First-principles data

1. Ni4In2N in I4/mmm: r2SCAN ε″ (interband, 0.5 eV) 104, ε″ (interband, 0.75 eV) 35, ε″ (interband, 1 eV) 20, ε″ (interband, 1.25 eV) 18, ε″ (interband, 1.5 eV) 16, ε″ (interband, 2 eV) 13
2. Cu4Zn in I4/m: r2SCAN ε″ (interband, 3 eV) 5.6, ε″ (interband, 5 eV) 6.4
3. Al12PtLa4 in Im-3m: r2SCAN ε″ (interband, 0.5 eV) 80, ε″ (interband, 0.75 eV) 49, ε″ (interband, 1 eV) 44, ε″ (interband, 1.25 eV) 37, ε″ (interband, 1.5 eV) 28, ε″ (interband, 2 eV) 26
4. Zr2MnFe in P4/mmm: r2SCAN ε″ (interband, 0.5 eV) 51, ε″ (interband, 0.75 eV) 31, ε″ (interband, 1 eV) 14, ε″ (interband, 1.25 eV) 14, ε″ (interband, 1.5 eV) 14, ε″ (interband, 2 eV) 12
5. InZr3Hf4 in Immm: r2SCAN ε″ (interband, 0.5 eV) 84, ε″ (interband, 0.75 eV) 49, ε″ (interband, 1 eV) 43, ε″ (interband, 1.25 eV) 39, ε″ (interband, 1.5 eV) 30, ε″ (interband, 2 eV) 23
6. Ag3Cu5 in P4/mmm: r2SCAN ε″ (interband, 3 eV) 4.5, ε″ (interband, 5 eV) 4.8
7. MgTiAuZn in F-43m: r2SCAN ε″ (interband, 0.5 eV) 17, ε″ (interband, 0.75 eV) 43, ε″ (interband, 1 eV) 42, ε″ (interband, 1.25 eV) 25, ε″ (interband, 1.5 eV) 19, ε″ (interband, 2 eV) 15
8. Bi2PbCs3 in Ibam: r2SCAN+rVV10 ε″ (interband, 3 eV) 7.6, ε″ (interband, 5 eV) 3.9
9. RuTi2Sc in Immm: r2SCAN ε″ (interband, 3 eV) 16, ε″ (interband, 5 eV) 11
10. La2Al2I in P63/mmc: r2SCAN+rVV10 ε″ (interband, 0.5 eV) 14, ε″ (interband, 0.75 eV) 15, ε″ (interband, 1 eV) 14, ε″ (interband, 1.25 eV) 21, ε″ (interband, 1.5 eV) 23, ε″ (interband, 2 eV) 13
11. Zr7As2P2 in Imm2: r2SCAN ε″ (interband, 0.5 eV) 63, ε″ (interband, 0.75 eV) 46, ε″ (interband, 1 eV) 30, ε″ (interband, 1.25 eV) 25, ε″ (interband, 1.5 eV) 24, ε″ (interband, 2 eV) 16
12. Sn4AuPd3Y2 in P-4m2: r2SCAN ε″ (interband, 3 eV) 11, ε″ (interband, 5 eV) 7.1
13. RuNi2Nb in P4/mmm: r2SCAN ε″ (interband, 0.5 eV) 34, ε″ (interband, 0.75 eV) 35, ε″ (interband, 1 eV) 41, ε″ (interband, 1.25 eV) 53, ε″ (interband, 1.5 eV) 72, ε″ (interband, 2 eV) 48
14. ZnPt4Mg2Si3 in P-4m2: r2SCAN ε″ (interband, 0.5 eV) 79, ε″ (interband, 0.75 eV) 61, ε″ (interband, 1 eV) 42, ε″ (interband, 1.25 eV) 33, ε″ (interband, 1.5 eV) 28, ε″ (interband, 2 eV) 18
15. Hf2SiAs3 in P-4m2: r2SCAN ε″ (interband, 0.5 eV) 52, ε″ (interband, 0.75 eV) 29, ε″ (interband, 1 eV) 26, ε″ (interband, 1.25 eV) 20, ε″ (interband, 1.5 eV) 13, ε″ (interband, 2 eV) 18
16. Al9Rh4Sc11 in Cmmm: r2SCAN ε″ (interband, 0.5 eV) 80, ε″ (interband, 0.75 eV) 46, ε″ (interband, 1 eV) 34, ε″ (interband, 1.25 eV) 27, ε″ (interband, 1.5 eV) 25, ε″ (interband, 2 eV) 19